Simulation summary

[r2SCAN] cubic K3Cd4F12 [Im-3]: absorption of a small sphere in water (400 to 700 nm) = 1.4 μm²/μm³, absorption of a small sphere in water (700 to 1350 nm) = 5.6 μm²/μm³
[r2SCAN] Ti2Rh9Zn [P4/mmm]: absorption of a small sphere in water (400 to 700 nm) = 8.4 μm²/μm³, absorption of a small sphere in water (700 to 1350 nm) = 2.6 μm²/μm³
[r2SCAN] monoclinic Ag2Au [C2/m]: absorption of a small sphere in water (400 to 700 nm) = 39 μm²/μm³, absorption of a small sphere in water (700 to 1350 nm) = 1.0 μm²/μm³
[r2SCAN] Li6Sb2S7 [C2/m]: absorption of a small sphere in water (400 to 700 nm) = 7.8 μm²/μm³, absorption of a small sphere in water (700 to 1350 nm) = 7.8 μm²/μm³
[r2SCAN] trigonal Ti2Ni4Cu3 [P-3m1]: absorption of a small sphere in water (400 to 700 nm) = 11 μm²/μm³, absorption of a small sphere in water (700 to 1350 nm) = 4.8 μm²/μm³
[r2SCAN] Er6Cu16Al7 [Fm-3m]: absorption of a small sphere in water (400 to 700 nm) = 22 μm²/μm³, absorption of a small sphere in water (700 to 1350 nm) = 4.0 μm²/μm³
[r2SCAN+rVV10] Y6Pt2Te3Se [C2/m]: absorption of a small sphere in water (400 to 700 nm) = 10 μm²/μm³, absorption of a small sphere in water (700 to 1350 nm) = 14 μm²/μm³
[r2SCAN] tetragonal Na2MgPdH6 [P4/mmm]: absorption of a small sphere in water (400 to 700 nm) = 46 μm²/μm³, absorption of a small sphere in water (700 to 1350 nm) = 4.7 μm²/μm³